DFT results

compound & symmetry & theory & remark & volume [Å³/atom] \\
\hline
V2MoWO10 & P-4 & r2SCAN+D3(BJ) & not the ground state & 13.0 \\
MoSiN$_2$ & P3m1 & PET-MAD-S 1.6 (machine-learned potential) & - & 10.4 \\
ordered Hf$_{0.75}$Zr$_{0.25}$O$_2$ & C2/m & HSE & - & 12.6 \\
NbTi$_2$SiC$_4$ & P3m1 & MACE-MPA-0 (machine-learned potential) & - & 12.7 \\